Calculated properties

* tetragonal Al₄Bi₂ScLaO₁₂ [P4̄2m]: HSE06 hybrid DFT (remark: doubtful: it includes the strain energy of another functional's geometry) mixing energy relative to LaBiAl₂O₆ and ScBiAl₂O₆ in the P42/mcm structure -2.404 meV/atom